DFT results

1. (0001) face of beta-Si₃N₄ carrying 6.0 NH₂ sites and 6.0 NH sites per nm², band of the C-C stretch of CH3 bonded to C (mixed with the C-C stretch of C bonded to three C and Ru; the lower in wavenumber of 2 such; one mode per cell) at the reacting site after the step Ru(dmbd)(CO)3 → Ru(dmbd)(CO)2* + CO (dmbd = 2,3-dimethylbutadiene), 1.5 nm² cell: rev-vdW-DF2 (remark: such values missed their lab check in r2SCAN+rVV10; the product may have lower forms) harmonic wavenumber 717 cm-1
2. amorphous mixed oxide of indium, gallium and zinc in the atomic proportions 10:1:1, O atom (of a hydroxyl; neighbours Zn at 2.02 Å (which has 4 O), In at 2.31 Å (6 O), In at 2.33 Å (6 O); H at 0.968 Å; 0.97 Å from the defect) at an O vacancy holding two H (charge +2; as one H on metal and a hydroxyl; the missing O was bonded to 2 Ga and 1 Zn; nearest metals Ga at 1.8 Å, Zn at 1.9 Å, Ga at 2.8 Å, Ga at 3.2 Å and In at 3.5 Å): HSE06 on r2SCAN geometries (remark: such values missed their lab check; a learned potential made the glass) quadrupole coupling C_Q of ¹⁷O -6.62 MHz, field-gradient asymmetry η 0.11
3. Re(0001) (clean surface), ordered monolayer of the thiol C18H38S (R-SH → RS* + ½ H2, R = octadecyl), 5.08 molecules per nm², 1 per cell: BEEF-vdW on rev-vdW-DF2 geometries (remark: not checked against measurements) reaction energy per molecule (from the uncoated surface and the gas, negative if favourable) -2.55 eV, work function of the uncoated surface 5.23 eV
4. amorphous SiO₂/amorphous InGaZnO₄ heterostructure, In atom (bonded to 5 O at 2.06 to 2.31 Å; 2.4 Å from the defect's centre; 4.5 Å into the amorphous InGaZnO4 from the interface) at C on O's site with added H (charge +7; 4.5 Å into the amorphous InGaZnO4 from the interface) in a stack: PBEsol ΔSCF on HSE06 geometries (remark: atoms' shifts narrowly missed their lab check; one small model of the interface; includes a wider rearrangement of the stack; an unsure alignment; atoms move off their sites) core-level In 3d binding-energy shift (relative to the same atom without the defect) 0.92 eV, initial-state part of the In 3d shift (relative to the same atom without the defect) 1.12 eV, final-state (screening) part of the In 3d shift (relative to the same atom without the defect) -0.20 eV
5. Si(100)-(2×1):Br (one Br on each dimer atom) with 1.7 Br per nm² replaced by F, 1.18 nm² cell: HSE06//r2SCAN+rVV10 (remark: r2SCAN+rVV10 missed its lab check on level shifts) shift of the vacuum level from the unmodified surface (against the potential deep in the slab) 0.16 eV
6. the reaction AlCl3* → AlCl2* + Cl* on Al/Ir-terminated IrAl(110) precovered with 3.9 Al per nm², 1.02 nm² cell: harmonic transition-state theory on r2SCAN+rVV10//rev-vdW-DF2 (remark: the same calculation in rev-vdW-DF2 missed its lab check on clean surfaces' barriers; may be too fast, as any rise to the separated fragments isn't counted) log10 of the reaction probability per collision from the gas (300 °C) 0.0
7. SiO₂(101) (α-cristobalite) with 4.9 single silanols/nm², post-modified with 2.5 HCl/nm², recoil ejection of H3O from the surface, kick along the outward normal to the group H3O as a whole, which has no covalent bonds to the surface and whose O lies 0.99 Å below the highest atom, 1.63 nm² cell at 0 K, one trajectory after a recoil of 1.678 eV: r2SCAN molecular dynamics (remark: may be off, as the trajectory didn't conserve energy well) gain in potential energy (at 13.3 fs) 0.17 eV, gain in potential energy (at 26.8 fs) 0.30 eV, gain in potential energy (at 40.48 fs) 0.47 eV, gain in potential energy (at 57.08 fs) 0.59 eV, gain in potential energy (at 76.22 fs) 0.75 eV, gain in potential energy (at 96.54 fs) 0.75 eV
8. Au (Fm3̄m), in tension along [100], other stresses relaxed: DFT-r2SCAN (remark: past the first instability in r2SCAN) transverse strain (along [010], at 7.5% tensile strain) -3.0 %
9. amorphous mixed oxide of indium, gallium and zinc in the atomic proportions 2:1:2, O atom (bonded to 3 In and 1 Zn; 3.78 Å from the defect) at an O vacancy holding one H (charge -1; as H on metal; the missing O was bonded to 3 In and 1 Zn; nearest metals In at 1.8 Å, In at 2.2 Å, Zn at 2.2 Å, In at 2.3 Å and Zn at 3.7 Å): DFT-r2SCAN (remark: such values missed their lab check; a learned potential made the glass; it may ionize in a larger cell; metals trap two of the electrons, and in HSE06 such forms are almost never as stable as charge +1) quadrupole coupling C_Q of ¹⁷O 1.96 MHz, field-gradient asymmetry η 0.34
10. amorphous mixed oxide of indium, gallium and zinc in the atomic proportions 3:2:1, In atom (bonded to 6 O; to 5 O without the defect; 3.02 Å from the defect) at an O vacancy (charge 0; the missing O was bonded to 3 In; nearest metals In at 1.9 Å, In at 1.9 Å, In at 2.5 Å, In at 3.0 Å and Ga at 3.4 Å): HSE06 on r2SCAN geometries (remark: such values missed their lab check, which had only other elements; a learned potential made the glass) quadrupole coupling C_Q of ¹¹⁵In 399 MHz
11. polar Pca2₁ Hf₀.₂₅Zr₀.₇₅O₂ containing Ba on 3.12% of cation sites together with compensating O-site vacancies on 1.56% of O sites, stress-free, one quasi-random Zr24Hf7BaO63 cell, single domain, axis 1 the long one and 3 along the polarization as counted from fluorite: DFT (LDA) (remark: not checked against measurements) piezoelectric constant e33 -1.75 C/m², piezoelectric constant e31 -1.20 C/m², piezoelectric constant e32 -1.81 C/m², piezoelectric constant e15 -0.17 C/m², piezoelectric constant e24 0.68 C/m²
12. (001)Si/SiO₂ structure, O atom (bonded to 2 Si at 1.58 to 1.68 Å with an angle of 159°; 2.6 Å from the defect's centre; 0.6 Å into the amorphous SiO2 from the interface) at a regular Si-Si bond with added F (charge +1; 0.2 Å into the amorphous SiO2 from the interface) in a stack: HSE06 ΔSCF (remark: atoms' shifts narrowly missed their lab check; one small model of the interface) core-level O 1s binding-energy shift (relative to the mean line inside the amorphous SiO2 without the defect) 0.40 eV
13. vacuum-separated HfO₂ (112) slab containing 8 cation planes and constructed from the tetragonal structure (space group P42/nmc), indexed on a 3.6 × 3.6 × 5.2 Å cell, with 3 × (O added as a peroxide) on each face per 36 Å² cell: PBEsol on r2SCAN+rVV10 geometries (remark: not checked against measurements; the bare film is only metastable; it may have no barrier to the lower form; only metastable) energy change from the bare film (per O added as a peroxide, taking up O2, negative if favorable) 0.196 eV
14. 4H-SiC, Ge_Si–B_C pair, 4H polytype, charge -1, on the C site with 4 Si at 1.89 Å and the Si site with 4 C at 1.89 to 1.90 Å: DFT-r2SCAN Bader charge of Si (mean over 3 atoms 2.4 Å from the defect's centre) 2.61 e, Bader charge of C (mean over 3 atoms 2.5 Å from the defect's centre) -2.50 e, Bader charge of Si (one atom 3.0 Å from the defect's centre) 2.77 e, Bader charge of Si (mean over 2 atoms 3.2 Å from the defect's centre) 2.77 e, Bader charge of C (mean over 2 atoms 3.2 Å from the defect's centre) -2.77 e, Bader charge of C (mean over 3 atoms 3.9 Å from the defect's centre) -2.78 e
15. HfF4(100) with one added HfF4 unit, ligand transfer F* + Sn(acac)2 → acac* + SnF(acac), which hands acac to the added Hf atom (originally bonded to 6 F), 1.52 nm² cell: RPBE//r2SCAN+rVV10 (remark: r2SCAN+rVV10 missed its lab check on barriers; a lower path may exist; a more strongly bound state lies off this path) overall barrier (largest rise from any state to a later one, desorption included) 0.09 eV
16. amorphous Ga-Zn oxide (Ga:Zn = 2:1), Ga atom (bonded to 4 O; 3.74 Å from the defect) at an O vacancy (charge +2; the missing O was bonded to 2 Ga and 1 Zn; nearest metals Ga at 1.9 Å, Ga at 2.0 Å, Zn at 2.0 Å, Zn at 3.2 Å and Ga at 3.3 Å): HSE06 on r2SCAN geometries (remark: such values missed their lab check; a learned potential made the glass; includes a lasting rearrangement of the glass) quadrupole coupling C_Q of ⁷¹Ga 12.6 MHz
17. interstitial N₂ in amorphous Ga-Zn-O (Ga:Zn = 1:1), mean over sites beside voids: HSE06 (relaxed in HSE06) + transition-state theory with r2SCAN prefactors (remark: a learned potential made the glass; not checked against measurements; a lower hop is often missed; one hop doesn't show how mobile it is) log10 of the lowest-barrier hop's rate per second (charge 0, N2 moves to another place, at 100 °C) -8.6, log10 of the lowest-barrier hop's rate per second (charge 0, N2 moves to another place, at 250 °C) -2.6, log10 of the lowest-barrier hop's rate per second (charge 0, N2 moves to another place, at 400 °C) 0.7
18. Ta(110) (clean surface), ordered monolayer of the carboxylic acid C13H23F3O2 (R-COOH → RCOO* + ½ H2, R = 12,12,12-trifluorododecyl), 3.72 molecules per nm², 2 per cell: optB88-vdW on rev-vdW-DF2 geometries (remark: this kind of calculation missed its lab check; such changes were mostly too negative; noisy by about 0.05 eV; a carboxylate has bent over, and binds through its carbon too) change in work function on coating -0.22 eV
19. bond scission in CCHCHC(C)C* to give CCHCHCC* and a carbon adatom on Ir(211) with a pre-existing oxygen adlayer of 3.7 atoms per nm², 1.09 nm² cell: harmonic transition-state theory on optB88-vdW//rev-vdW-DF2 (remark: the same calculation in rev-vdW-DF2 missed its lab check on clean surfaces' barriers; the layer rearranges into a higher form than its reference, and a lower one may exist) log10 of the forward rate constant in s⁻¹ (200 °C) -1.5, log10 of the forward rate constant in s⁻¹ (300 °C) 1.2, log10 of the forward rate constant in s⁻¹ (400 °C) 3.0, log10 of the backward rate constant in s⁻¹ (300 °C, per site at unit coverages) 0.3
20. a shorted capacitor of wurtzite Al0.67Sc0.33N (0001) between Ti-ended TiN(111) electrodes, 8 cation planes thick, ordered alloy with zigzag chains of the rarer cation, rock-salt TiN strained to fit the film, abrupt single-domain model, polarized from bottom to top, with one added H atom in the top electrode, one per 55 Å², neutral cell: LDA on r2SCAN+rVV10 geometries (remark: not checked against measurements; the electrode is strained by up to 5.6%) formation energy of the added H (relative to H2 at 0 K, uncorrected) 2.36 eV
21. protolytic equilibrium [B(C₂O₄)(OH)(H₂O)] ⇌ [B(C₂O₄)(OH)₂]⁻ + H⁺ in aqueous medium, ligand, in any protonation state: oxalate: PBE0-D3(BJ)/SMD//B3LYP-D4 with no outer waters and a literature proton hydration energy (remark: the same calculation in ωB97M-V/SMD missed its lab check; the method's mean absolute error on like measurements is 4.1 log units) pKa at 25 °C -5.1
22. clean InAs(001)-β2(2×4), reaction AsH3(g) → AsH2* + H* (dissociative adsorption; AsH2 goes to the In atom and H to the As atom) at a threefold atom at the trench's edge and the dimer atom that it bears (bare In and bare As), 2.96 nm² cell: HSE06-D3(BJ)//r2SCAN+rVV10 (remark: r2SCAN+rVV10 missed its lab check on barriers) activation barrier (from the adsorbed state) 1.09 eV, transition-state energy (relative to the separated reactants) 0.35 eV, reverse barrier 1.40 eV
23. transformation of surface-bound Hf(NH)I₄ into surface-bound Hf(HI)NI₃ on the hafnium/nitrogen-terminated (100) face of HfN: harmonic transition-state theory on rev-vdW-DF2 (remark: this method missed its lab check on barriers; the path's real top is probably higher; only an estimate, as no saddle converged) log10 of the forward rate constant in s⁻¹ (200 °C) -7.2, log10 of the forward rate constant in s⁻¹ (300 °C) -3.6, log10 of the forward rate constant in s⁻¹ (400 °C) -1.0, log10 of the backward rate constant in s⁻¹ (300 °C) 12.5
24. first intermediate in the aqueous cleavage of the Si-O bond of Si(OH)3-OAs(OH)2 (a cluster model of arsenic-doped oxide) by HF with HCl, 3 further explicit waters, etchant at 1 mol/L, its parts already together, associative path; at this point: adduct: ωB97M-V/SMD//B3LYP-D4 Si-O Wiberg bond order (bond to the leaving group) 0.67, intrinsic atomic orbital charge on the central Si 1.91 e, intrinsic atomic orbital charge on the leaving O -0.95 e, Si-F Wiberg bond order (new bond) 0.52